r²SCAN run on Ba1 Mn3 Se4 (No. 121) finished: crystal density = 4.83 g/cm³, cohesive energy per atom = 3.94 eV atom⁻¹
r2SCAN+rVV10 run on S2 Sb1 (No. 4) finished: crystal density = 4.28 g/cm³, energy relative to competing phases = 21 meV/atom, cohesive energy per atom = 3.23 eV atom⁻¹
r²SCAN run on C9 Mo6 Re2 W1 (No. 187) finished: shear modulus = 279 GPa, modulus of elasticity = 674 GPa
r²SCAN run on chalcopyrite AgGaS2 (No. 122) finished: magnetic moment per atom = 0.00 μB per atom
r²SCAN run on Fe9 Si1 (No. 166) finished: E_form = -0.10 eV atom⁻¹
r²SCAN run on TiV2C3 (C2/m) finished: crystal density = 5.55 g/cm³, energy relative to competing phases = 44 meV/atom, cohesive energy per atom = 6.83 eV atom⁻¹, DOS at E_F = 0.46 per eV per atom
r²SCAN run on Mn3Ga2Ge (Amm2) finished: E_form = -0.09 eV atom⁻¹
diffusion Monte Carlo on cohesion (with LDA's fixed nodes, against r2SCAN) run on Br3 C1 Cs4 N1 (No. 160) finished: DMC correction to the cohesive energy = 0.08 eV atom⁻¹
r²SCAN run on Mn2Ni3Si3 (Pnma) finished: cell volume per atom = 12.2 Å3/atom
r²SCAN run on In1 Li1 N4 Th2 (No. 65) finished: shear modulus = 73 GPa, modulus of elasticity = 189 GPa
r2SCAN+rVV10 run on Ag2Ta2Se5 (P1) finished: crystal density = 7.95 g/cm³, energy relative to competing phases = 76 meV/atom, cohesive energy per atom = 4.65 eV atom⁻¹, DOS at E_F = 0.36 per eV per atom
r²SCAN run on O6 Ru1 Y2 Zn1 (No. 11) (remark: the magnetic order is undecided) finished: magnetic moment per atom = 0.00 μB per atom